When the etch step *PtCl + *Cl → PtCl2(g) (the Pt is an adatom, and takes Cl from the terrace) on Pt(111) with 3.7 Cl per nm² on its terrace (1.07 nm² cell) is calculated with transition-state theory on rev-vdW-DF2//r²SCAN+rVV10 (remark: not checked against measurements; a higher saddle may lie on the way; its electronic state is in doubt; the products lie above the transition state; the saddle may be that of another motion), the log10 of the rate constant of crossing the barrier in s⁻¹ (25 °C) is 10.0, the log10 of the rate constant of crossing the barrier in s⁻¹ (250 °C) is 11.1 and the log10 of the rate constant of crossing the barrier in s⁻¹ (600 °C) is 11.7. When low-density amorphous InGaZnO<sub>4</sub> (5.53 g/cm³) with one O atom replaced by F (at an O site originally bonded to Zn at 1.98 Å, In at 2.15 Å, In at 2.40 Å, In at 2.40 Å) is calculated with DD-PBE0 (remark: a learned potential made the glass; not checked against measurements; one site in one model), the transition level below conduction band (+1/-1) is -0.24 eV.